Calculated properties

[DFT (PBE)] rutile-type ZrO2 [P42/mnm], (100) surface, 9.7 Å film: E_vac − E_CBM = 3.44 eV [measured: ZrO2 (phase not stated): electron affinity = 2.5 eV]
[DFT (PBE)] (112̄0)-oriented GaLuO₃ surface [R3c, #161], 5.4 Å film: E_vac − E_CBM = 3.76 eV